Computed values

Task: estimate the DFT-r2SCAN result for vacancy-assisted diffusion of substitutional sulfur on oxygen sites in hexagonal La₂O₃ (P3̄m1) (path: the lowest for long-range travel within one plane, charge +2) (remark: it may have changed its form; not checked against measurements).
Answer: migration barrier at +2% biaxial strain in the (001) plane 1.510 eV